DFT results

## a single Ir adatom at an A step (with a square microfacet), with Al in every second site of its edge, of Ir(111)
r²SCAN+rVV10 results
remark: this method missed its lab check on barriers; the adatom is metastable, as it's lower once it enters or rearranges the surface; the added element's arrangement is assumed
terrace migration energy for hopping, upper terrace: 0.326 eV
Ed for hopping along the lower side of the step edge: 1.276 eV
activation energy for hopping down over the step edge, starting at the upper edge: 1.067 eV
EES (hopping), descent saddle relative to terrace saddle: 0.063 eV
step-down diffusion barrier via atomic exchange, relative to the upper-edge site: 0.140 eV
additional step-edge barrier for exchange descent, taken as descent saddle energy minus terrace saddle energy: -0.864 eV

## isolated Cu adatom at an Mg-alloyed A-type step edge on Cu(111) (Mg in alternate edge sites)
RPBE results
remark: the same calculation in r2SCAN+rVV10 missed its lab check on barriers; the adatom is metastable, as it's lower once it enters or rearranges the surface; the added element's arrangement is assumed
terrace migration energy for hopping, upper terrace: 0.085 eV
Ed for hopping along the lower side of the step edge: 0.314 eV
activation energy for hopping down over the step edge, starting at the upper edge: 0.474 eV
EES (hopping), descent saddle relative to terrace saddle: 0.223 eV
step-down diffusion barrier via atomic exchange, relative to the upper-edge site: 0.215 eV
additional step-edge barrier for exchange descent, taken as descent saddle energy minus terrace saddle energy: -0.037 eV

## single Rh adatom at a B-type step on Rh(111)
r²SCAN+rVV10 results
remark: this method missed its lab check on barriers; the slab's magnetism may be an artefact
terrace migration energy for hopping, upper terrace: 0.201 eV
Ed for hopping along the lower side of the step edge: 0.599 eV
activation energy for hopping down over the step edge, starting at the upper edge: 0.571 eV
EES (hopping), descent saddle relative to terrace saddle: 0.462 eV
step-down diffusion barrier via atomic exchange, relative to the upper-edge site: 0.236 eV
additional step-edge barrier for exchange descent, taken as descent saddle energy minus terrace saddle energy: 0.127 eV

## isolated W adatom on Ru(0001) at an A step (square microfacet)
RPBE results
remark: the same calculation in r2SCAN+rVV10 missed its lab check on barriers; the adatom is metastable, as it's lower once it enters or rearranges the surface
terrace migration energy for hopping, upper terrace: 0.589 eV
Ed for hopping along the lower side of the step edge: 1.131 eV
activation energy for hopping down over the step edge, starting at the upper edge: 1.234 eV
EES (hopping), descent saddle relative to terrace saddle: 0.876 eV
step-down diffusion barrier via atomic exchange, relative to the upper-edge site: 0.371 eV
additional step-edge barrier for exchange descent, taken as descent saddle energy minus terrace saddle energy: 0.014 eV

## a single Co adatom at an A step (with a square microfacet) of Co(0001)
r²SCAN+rVV10 results
remark: this method missed its lab check on barriers
terrace migration energy for hopping, upper terrace: 0.058 eV
Ed for hopping along the lower side of the step edge: 0.216 eV
activation energy for hopping down over the step edge, starting at the upper edge: 0.750 eV
EES (hopping), descent saddle relative to terrace saddle: 0.927 eV
step-down diffusion barrier via atomic exchange, relative to the upper-edge site: 0.246 eV
additional step-edge barrier for exchange descent, taken as descent saddle energy minus terrace saddle energy: 0.423 eV